DFT results

Task: estimate the TM result for the point defect Si(As) in hexagonal Ca₅As₃ (P6₃/mcm) (8.33% Si doping).
Answer: density of states within about 0.4 eV of the Fermi level 0.254 states/eV per atom

Q: What does LDA give for Sn substituting for Al in Y3CuAl3Si2 (P31m) (1 in 9)?
A: The density of states within about 0.4 eV of the Fermi level is 0.395 states/eV per atom.

Task: estimate the rev-vdW-DF2 result for the point defect Co(Ni) in cubic Nb₃Ni (Pm3̄n) (1-in-8 replacement).
Answer: density of states within about 0.4 eV of the Fermi level 1.142 states/eV per atom

Task: estimate the r2SCAN+rVV10 result for monoclinic Ti₂Mo₂Se₇Te (Pm).
Answer: density of states within about 0.4 eV of the Fermi level 0.571 states/eV per atom

Q: What does r²SCAN give for the neutral point defect Mg(Sn) in tetragonal MgSc₂Sn (P4/mmm) (supercell size: 32 atoms)?
A: The density of states within about 0.4 eV of the Fermi level is 0.897 states/eV per atom.

Task: estimate the BEEF-vdW result for monoclinic AgCu₄F₈ (C2/m) (remark: doubtful: the average over energy may be far from the value at the Fermi level itself, and can even change the other way).
Answer: density of states within about 0.4 eV of the Fermi level 0.374 states/eV per atom and spin polarisation near the Fermi level -99.62 %

Task: estimate the r2SCAN+D3(BJ)-ATM result for the point defect In(Sn) in monoclinic Hf₅SnSb₂ (C2/c) (1-in-4 replacement).
Answer: density of states within about 0.4 eV of the Fermi level 0.628 states/eV per atom

Q: What does r2SCAN+SOC give for trigonal Ti₆AuAs₂ (P31m)?
A: The density of states within about 0.4 eV of the Fermi level is 0.708 states/eV per atom.

Task: estimate the v2-sregTM result for tetragonal Ba₂MnZn₂As₂O₂ (I4/mmm).
Answer: density of states within about 0.4 eV of the Fermi level 0.218 states/eV per atom, spin polarisation near the Fermi level -48.88 % and largest spin moment on one atom 4.237 μB

Task: estimate the SCAN result for tetragonal Cr₄Sn (I4/m).
Answer: density of states within about 0.4 eV of the Fermi level 0.649 states/eV per atom

Task: estimate the r²SCAN result for the neutral point defect Vac(In) (next to 1 Co and 8 In) in trigonal CoIn₈ (P31m) (supercell size: 27 atoms).
Answer: density of states within about 0.4 eV of the Fermi level 0.538 states/eV per atom

Task: estimate the r2SCAN+SOC result for the point defect Ge(In) in cubic ZnIn₂ (Fm3̄m) (1-in-16 replacement) (remark: doubtful).
Answer: density of states within about 0.4 eV of the Fermi level 0.301 states/eV per atom